When the reaction BuSH → SBu* + H* (by S-H scission, with the H going to the surface's N; BuSH = butanethiol) on clean (100) surface of TiN (A = 1.16 nm² per cell) is calculated with r²SCAN+rVV10, the Bader partial charge on the reacting Ti atom in the transition-state structure is 1.86 e, the Bader partial charge on the reacting N atom in the transition-state structure is -1.75 e, the Bader partial charge on the reacting S atom in the transition-state structure is -0.42 e and the Bader partial charge on the reacting H atom in the transition-state structure is 0.28 e.